First-principles data

crystal & symmetry & system & theory & density of electronic states g(E) within roughly 0.4 eV on either side of the Fermi level [states/eV per atom] \\
\hline
InAu$_{12}$Mg$_{3}$ & P4/mmm, no. 123 & neutral native Au interstitial (Au$_{\mathrm{i}}$), calculated in a cell of 32 atoms & BLYP & 0.282 \\
NbSc$_{2}$Ba$_{3}$O$_{9}$ & P-3m1, no. 164 & neutral vacant Ba site (Va$_{\mathrm{Ba}}$) (site 2 of 2), calculated in a cell of 30 atoms & HSE06 & 0.522 \\